Calculated properties

## La2ZnPtO6 [C2/m]
MACE-MPA-0 (machine-learned potential) results
remark: without LO-TO splitting
highest zone-center phonon: 594 cm-1

## HgCd₃S₃Te [R3m]
PET-MAD-S 1.6 (machine-learned potential) results
remark: without LO-TO splitting
highest zone-center phonon: 288 cm-1

## Ba₂ScAl₃O₈ [P3]
MACE-MPA-0 (machine-learned potential) results
remark: without LO-TO splitting
highest zone-center phonon: 931 cm-1

## Hg₄S₃Te [Pm]
Stillinger-Weber (force field) results
remark: without LO-TO splitting
highest zone-center phonon: 344 cm-1

## SrMnAlIn₂ [P4/mmm]
PET-OMat-S (machine-learned potential) results
remark: not the ground state; without LO-TO splitting
highest zone-center phonon: 405 cm-1

## V₅Zn₂Al [I4/mmm]
PET-MAD-S 1.6 (machine-learned potential) results
remark: without LO-TO splitting
highest zone-center phonon: 407 cm-1

## Ag2InAsTe4 [I-4]
SevenNet-0+D3(BJ) (machine-learned potential) results
remark: without LO-TO splitting
highest zone-center phonon: 158 cm-1

## LiSnNO [Pmmn]
PBEsol results
remark: without LO-TO splitting
highest zone-center phonon: 695 cm-1